Computed values

According to MACE-MPA-0 (machine-learned potential), monoclinic MnSbS2Br [C2/m] ((001)-plane biaxial strain: -3%) has an energy relative to the unstrained cell of 9.653 meV/atom and a mean in-plane stress, positive in tension of -2.180 GPa.
At the EV93 level, tetragonal IrTi7 [I4/mmm] shows a density of states within about 0.2 eV of the Fermi level of 1.663 states/eV per atom.
At the PBEsol level, cubic SnHg3S4 [P-43m] shows a bulk modulus of 53 GPa.
At the PBEsol level, PtAu [Pm-3m] shows a volume of 16.0 Å³/atom.
At the DD-RSH-CAM level, GaAl3P2Sb2 [Amm2] (-3% uniaxial strain along [001], other dimensions held) shows a theoretical band gap of 1.13 eV.
At the PBEsol level, hexagonal MgCd5Se6 [P-62m] (lattice parameters set to Ca5MgSe6 values) shows a density of states within about 0.4 eV of the Fermi level of 0.202 states/eV per atom.
According to PBEsol, rhombohedral magnesium aluminate [R3m] (ε = -3.6% along [11-20], all other strain components zero) has an energy relative to the unstrained cell of 14.35 meV/atom and a uniaxial stress, positive in tension of -13.84 GPa.
According to MACE-MPA-0 (machine-learned potential), trigonal NaLi2AcP2 [P-3m1] has an elastic constant C44 of 40.00 GPa, a Poisson's ratio (Hill average) of 0.209, a longitudinal speed of sound in a polycrystal of 4.788 km/s, a transverse speed of sound in a polycrystal of 2.905 km/s and an elastic Debye temperature of 349.0 K.
According to PBEsol, ZrV2Se4 [Cm] has an energy of formation of -0.95 eV/atom.
According to r²SCAN, Zr3Co3Zn2Hg [Amm2] (-4.5% biaxial strain in the (001) plane) (remark: doubtful) has an energy relative to the unstrained cell of 38.95 meV/atom and a mean in-plane stress, positive in tension of -8.372 GPa.
According to HSE06, Ge3H12AlN [R3m] has a theoretical band gap of 5.38 eV.
At the r²SCAN+rVV10 level, rhombohedral titanium nitride bromide [R-3m] ((0001)-plane biaxial strain: +0.75%) shows a mean electron mass of 1.30 m_e.
At the MACE-MPA-0 (machine-learned potential) level, TlSe-type InGaTe2 [I4/mcm] (ε_[100] = +2%, uniaxial) shows an energy relative to the unstrained cell of 0.848 meV/atom and a uniaxial stress, positive in tension of 0.425 GPa.
According to rVV10, orthorhombic Ta2Se5 [Pmmn] ((001)-plane biaxial strain: -2%) has a volume of 31.9 Å³/atom.
According to r²SCAN+D3(BJ)-ATM, triclinic C6H6Cl2N2O [P-1] (remark: doubtful) has a mean electron mass of 4.45 m_e.
At the SG4 level, orthorhombic La3Ag2NiGa2Sn [Imm2] shows a theoretical band gap of 0.00 eV.
At the PBEsol level, Ag3GeS4 [Pmn21] (-2% uniaxial strain along [001]) shows a reflectance at 589 nm of 18.91 %, a refractive index at 589 nm of 2.499, an extinction coefficient at 589 nm of 0.289, a refractive index at 193 nm of 2.223 and an extinction coefficient at 193 nm of 1.588.
At the r²SCAN+D3(BJ) level, P4Se2S3 [C2/c] (on the lattice of As4Se2S3) (remark: doubtful) shows an extinction coefficient at 589 nm of 0.685.
According to r²SCAN+D3(BJ), monoclinic ZrSn2S4Se2 [Cm] (ε_[010] = +1.6%, uniaxial) has a theoretical smallest direct gap of 1.119 eV.
According to optPBE-vdW, orthorhombic PdGeS [Pca21] ((010)-plane biaxial strain: -0.75%) has an onset of strong absorption (10 per μm) of 0.786 eV, a reflectance at 589 nm of 55.54 %, a refractive index at 589 nm of 4.492, an extinction coefficient at 589 nm of 3.202, a refractive index at 193 nm of 1.363 and an extinction coefficient at 193 nm of 1.615.
According to PBEsol, orthorhombic Mn4GaAl3 [Pmmm] (ferromagnetic (100) sheets with alternating magnetization) has a volume of 12.6 Å³/atom.
At the r²SCAN level, tetragonal Hf2TaWCr8 [P-4m2] shows a density of 11.32 g/cm³, a mean distance to the nearest neighbour of 2.584 Å, a lattice constant a of 4.906 Å, a lattice constant c of 6.934 Å and a mean distance from the W site to its 16 nearest neighbours of 2.902 Å.
According to r²SCAN+rVV10, triclinic C18H14O2Se2 [P-1] has a theoretical smallest direct gap of 1.091 eV.
According to r²SCAN, monoclinic NaIn2Br3 [C2/c] (C2-ordered, unlike-pair fraction 56%) has a mean electron mass of 0.41 m_e.